Compound	Space group	System	Functional	Result
AlHfTi6	P-3m1	2/2 SL	PET-OMAD-S (machine-learned potential)	shear modulus (Hill average) 43.70 GPa; Young's modulus (Hill average) 115.4 GPa; Poisson's ratio (Hill average) 0.320; longitudinal speed of sound in a polycrystal 5.245 km/s; transverse speed of sound in a polycrystal 2.698 km/s; elastic Debye temperature 349.6 K
ordered Cd0.5Hg0.5As2	F222	-	PET-OMAD-S (machine-learned potential)	shear modulus (Hill average) 17.08 GPa; Young's modulus (Hill average) 44.80 GPa; Poisson's ratio (Hill average) 0.311; longitudinal speed of sound in a polycrystal 3.037 km/s; transverse speed of sound in a polycrystal 1.589 km/s; elastic Debye temperature 180.8 K
LuNb2O8Y	P-1	2/2 SL	MACE-MPA-0+D3(BJ) (machine-learned potential)	shear modulus (Hill average) 66.93 GPa; Young's modulus (Hill average) 175.2 GPa; Poisson's ratio (Hill average) 0.309; longitudinal speed of sound in a polycrystal 6.087 km/s; transverse speed of sound in a polycrystal 3.202 km/s; elastic Debye temperature 462.5 K
Co3MoNb4	P4/mmm	-	PET-OMat-S (machine-learned potential)	shear modulus (Hill average) 52.11 GPa; Young's modulus (Hill average) 142.0 GPa; elastic constant C11 259.6 GPa; elastic constant C12 141.2 GPa; elastic constant C13 144.8 GPa; elastic constant C33 190.4 GPa
Ti3Ag3Pt2	R-3m	1 + 1 superlattice	EAM (force field)	shear modulus (Hill average) 36.58 GPa; Young's modulus (Hill average) 100.6 GPa; Poisson's ratio (Hill average) 0.374; longitudinal speed of sound in a polycrystal 4.113 km/s; transverse speed of sound in a polycrystal 1.843 km/s; elastic Debye temperature 243.0 K
Au2Bi2CaSr	P3m1	1/1 SL	SevenNet-0 (machine-learned potential)	shear modulus (Hill average) 12.38 GPa; Young's modulus (Hill average) 33.62 GPa; highest zone-centre vibration of the computed cell 121.5 cm⁻¹; Poisson's ratio (Hill average) 0.358; longitudinal speed of sound in a polycrystal 2.472 km/s; transverse speed of sound in a polycrystal 1.164 km/s
Hg2SeS	P-4m2	3 + 3 superlattice	Stillinger-Weber (force field)	shear modulus (Hill average) 21.21 GPa; Young's modulus (Hill average) 56.84 GPa; Poisson's ratio (Hill average) 0.340; longitudinal speed of sound in a polycrystal 3.309 km/s; transverse speed of sound in a polycrystal 1.628 km/s; elastic Debye temperature 182.4 K
WPtAl	P4/nmm	-	EAM (force field)	shear modulus (Hill average) 37.45 GPa; Young's modulus (Hill average) 102.8 GPa; elastic constant C11 191.8 GPa; elastic constant C12 84.41 GPa; elastic constant C13 124.4 GPa; elastic constant C33 162.7 GPa
Co3Ni3Pt2	Pmmn	2 + 2 superlattice	EAM (force field)	shear modulus (Hill average) 60.26 GPa; Young's modulus (Hill average) 164.3 GPa; Poisson's ratio (Hill average) 0.363; longitudinal speed of sound in a polycrystal 4.604 km/s; transverse speed of sound in a polycrystal 2.135 km/s; elastic Debye temperature 315.6 K
Hf2Se3Te3Ti2	Pm	1/1 SL	SevenNet-l3i5 (machine-learned potential)	shear modulus (Hill average) 20.30 GPa; Young's modulus (Hill average) 52.00 GPa; highest zone-centre vibration of the computed cell 271.5 cm⁻¹; Poisson's ratio (Hill average) 0.281; longitudinal speed of sound in a polycrystal 3.019 km/s; transverse speed of sound in a polycrystal 1.667 km/s
AgAsGa3PSe2	Pm	2/2 SL	PET-MAD-S 1.6 (machine-learned potential)	shear modulus (Hill average) 27.75 GPa; Young's modulus (Hill average) 72.26 GPa; Poisson's ratio (Hill average) 0.302; longitudinal speed of sound in a polycrystal 4.335 km/s; transverse speed of sound in a polycrystal 2.309 km/s; elastic Debye temperature 269.4 K
AgTi2Zr2	Cmmm	1/1 SL	EAM (force field)	shear modulus (Hill average) 28.81 GPa; Young's modulus (Hill average) 79.08 GPa; Poisson's ratio (Hill average) 0.373; longitudinal speed of sound in a polycrystal 4.681 km/s; transverse speed of sound in a polycrystal 2.109 km/s; elastic Debye temperature 261.8 K
Al3HfZr	C2	4/4 SL	MACE-MPA-0 (machine-learned potential)	shear modulus (Hill average) 65.76 GPa; Young's modulus (Hill average) 166.8 GPa; Poisson's ratio (Hill average) 0.269; longitudinal speed of sound in a polycrystal 5.717 km/s; transverse speed of sound in a polycrystal 3.216 km/s; elastic Debye temperature 404.1 K
Cu3Ir2Ru3	P-3m1	2/2 SL	PET-OMAD-S (machine-learned potential)	shear modulus (Hill average) 108.5 GPa; Young's modulus (Hill average) 284.1 GPa; Poisson's ratio (Hill average) 0.310; longitudinal speed of sound in a polycrystal 5.290 km/s; transverse speed of sound in a polycrystal 2.777 km/s; elastic Debye temperature 393.6 K
PdPtV	Pmmn	2/2 SL	PET-MAD-S 1.6 (machine-learned potential)	shear modulus (Hill average) 88.22 GPa; Young's modulus (Hill average) 231.2 GPa; Poisson's ratio (Hill average) 0.310; longitudinal speed of sound in a polycrystal 4.843 km/s; transverse speed of sound in a polycrystal 2.540 km/s; elastic Debye temperature 348.7 K
CHfTi	R-3m	2/2 SL	PET-OMAD-S (machine-learned potential)	shear modulus (Hill average) 57.88 GPa; Young's modulus (Hill average) 150.7 GPa; Poisson's ratio (Hill average) 0.302; longitudinal speed of sound in a polycrystal 4.755 km/s; transverse speed of sound in a polycrystal 2.535 km/s; elastic Debye temperature 344.6 K
CoNiAlSi2	P2/m	1 + 1 superlattice	SevenNet-l3i5 (machine-learned potential)	shear modulus (Hill average) 43.15 GPa; Young's modulus (Hill average) 118.3 GPa; Poisson's ratio (Hill average) 0.371; longitudinal speed of sound in a polycrystal 6.305 km/s; transverse speed of sound in a polycrystal 2.852 km/s; elastic Debye temperature 411.8 K
Ti6AlSn	P-3m1	2 + 2 superlattice	SevenNet-0 (machine-learned potential)	shear modulus (Hill average) 17.37 GPa; Young's modulus (Hill average) 49.49 GPa; Poisson's ratio (Hill average) 0.425; longitudinal speed of sound in a polycrystal 5.068 km/s; transverse speed of sound in a polycrystal 1.833 km/s; elastic Debye temperature 239.3 K
CsPPb	R3m	-	PET-OMAD-S (machine-learned potential)	shear modulus (Hill average) 13.17 GPa; Young's modulus (Hill average) 32.60 GPa; elastic constant C11 40.25 GPa; elastic constant C12 16.79 GPa; elastic constant C13 9.46 GPa; elastic constant C33 36.08 GPa
Cu2AlGaTe4	Pc	2 + 2 superlattice	PET-MAD-S 1.6 (machine-learned potential)	shear modulus (Hill average) 23.25 GPa; Young's modulus (Hill average) 60.66 GPa; Poisson's ratio (Hill average) 0.304; longitudinal speed of sound in a polycrystal 3.857 km/s; transverse speed of sound in a polycrystal 2.046 km/s; elastic Debye temperature 225.7 K
Ag2CuNi	Cmmm	1 + 1 superlattice	PET-OMat-S (machine-learned potential)	shear modulus (Hill average) 37.06 GPa; Young's modulus (Hill average) 100.9 GPa; highest zone-centre vibration of the computed cell 250.8 cm⁻¹; Poisson's ratio (Hill average) 0.361; longitudinal speed of sound in a polycrystal 4.188 km/s; transverse speed of sound in a polycrystal 1.953 km/s
Ca2CdP2Zn	P2/m	2/2 SL	PET-OMat-S (machine-learned potential)	shear modulus (Hill average) 25.40 GPa; Young's modulus (Hill average) 65.48 GPa; Poisson's ratio (Hill average) 0.289; longitudinal speed of sound in a polycrystal 4.736 km/s; transverse speed of sound in a polycrystal 2.579 km/s; elastic Debye temperature 300.4 K
ordered NdCd0.5Hg0.5	P4/mmm	1/1 SL	SevenNet-0 (machine-learned potential)	shear modulus (Hill average) 9.89 GPa; Young's modulus (Hill average) 27.98 GPa; Poisson's ratio (Hill average) 0.415; longitudinal speed of sound in a polycrystal 2.799 km/s; transverse speed of sound in a polycrystal 1.067 km/s; elastic Debye temperature 117.6 K
C2Mg2Mo2TiZr	P3m1	1/1 SL	PET-OMat-S (machine-learned potential)	shear modulus (Hill average) 56.01 GPa; Young's modulus (Hill average) 141.5 GPa; highest zone-centre vibration of the computed cell 635.9 cm⁻¹; Poisson's ratio (Hill average) 0.264; longitudinal speed of sound in a polycrystal 5.701 km/s; transverse speed of sound in a polycrystal 3.231 km/s
Cu2PdTa	Pmmn	-	EAM (force field)	shear modulus (Hill average) 38.30 GPa; Young's modulus (Hill average) 107.2 GPa; highest zone-centre vibration of the computed cell 240.4 cm⁻¹; Poisson's ratio (Hill average) 0.399; longitudinal speed of sound in a polycrystal 4.267 km/s; transverse speed of sound in a polycrystal 1.751 km/s
Fe2Ge3Mn4Pb3	Pmma	2/2 SL	PET-OMat-S (machine-learned potential)	shear modulus (Hill average) 54.85 GPa; Young's modulus (Hill average) 139.4 GPa; Poisson's ratio (Hill average) 0.271; longitudinal speed of sound in a polycrystal 4.330 km/s; transverse speed of sound in a polycrystal 2.427 km/s; elastic Debye temperature 310.3 K
cubic InN	-	-	SevenNet-0 (machine-learned potential)	shear modulus (Hill average) 49.02 GPa; Young's modulus (Hill average) 128.9 GPa; elastic constant C11 154.9 GPa; elastic constant C12 96.16 GPa; elastic constant C44 69.08 GPa; Poisson's ratio (Hill average) 0.314
LaN2W	P4/mmm	-	PET-OMat-S (machine-learned potential)	shear modulus (Hill average) 119.9 GPa; Young's modulus (Hill average) 291.0 GPa; elastic constant C11 535.6 GPa; elastic constant C12 105.5 GPa; elastic constant C13 89.18 GPa; elastic constant C33 153.1 GPa
NbRu2Ti	P4/mmm	-	PET-OMat-S (machine-learned potential)	shear modulus (Hill average) 67.22 GPa; Young's modulus (Hill average) 182.6 GPa; elastic constant C11 306.3 GPa; elastic constant C12 158.4 GPa; elastic constant C13 178.5 GPa; elastic constant C33 290.3 GPa
ordered Ba0.5Sr0.5O2	C2/m	1/1 SL	MACE-MPA-0 (machine-learned potential)	shear modulus (Hill average) 38.92 GPa; Young's modulus (Hill average) 100.6 GPa; highest zone-centre vibration of the computed cell 899.8 cm⁻¹; Poisson's ratio (Hill average) 0.292; longitudinal speed of sound in a polycrystal 5.164 km/s; transverse speed of sound in a polycrystal 2.799 km/s
IrRhTi	P2/m	1/1 SL	MACE-MPA-0 (machine-learned potential)	shear modulus (Hill average) 104.9 GPa; Young's modulus (Hill average) 274.4 GPa; Poisson's ratio (Hill average) 0.307; longitudinal speed of sound in a polycrystal 5.393 km/s; transverse speed of sound in a polycrystal 2.844 km/s; elastic Debye temperature 387.0 K
Ba2Ca4SeTe5	C2/m	-	PET-OMAD-S+D3(BJ) (machine-learned potential)	shear modulus (Hill average) 23.70 GPa; Young's modulus (Hill average) 59.73 GPa; highest zone-centre vibration of the computed cell 208.5 cm⁻¹; Poisson's ratio (Hill average) 0.260; longitudinal speed of sound in a polycrystal 3.835 km/s; transverse speed of sound in a polycrystal 2.184 km/s